## MoRe$_{2}$Se$_{4}$ [P$\bar{1}$, no. 2]
r2SCAN+rVV10 results
m*$_{DOS}$,e: 3.82 mₑ
effective electron mass m$_{n}$* in the direction of lowest mass: 0.96 mₑ
heaviest principal electron mass: 3.29 mₑ
splitting between the lowest and next conduction bands at the conduction band minimum: 0.51 eV
density of states effective mass of holes m$_{dh}$: 2.51 mₑ
smallest principal effective mass of holes: 1.01 mₑ